{"compound": "FeZn2", "space_group": "No. 141", "system": "(001) surface, t_film = 21.8 Å", "method": "r²SCAN", "net moment [μB/atom]": 0.87}
{"compound": "Cs2AuMnBr6", "space_group": "No. 139", "system": "(100) surface, t_film = 3.9 Å", "method": "r²SCAN", "net moment [μB/atom]": 0.40}
{"compound": "CoPt4Cu5", "space_group": "P-1", "method": "MS-PBEl", "net moment [μB/atom]": 0.27}
{"compound": "Ru2CoNi", "space_group": "No. 187", "system": "(11-20) surface, t_film = 6.5 Å", "method": "PBEsol", "net moment [μB/atom]": 0.40}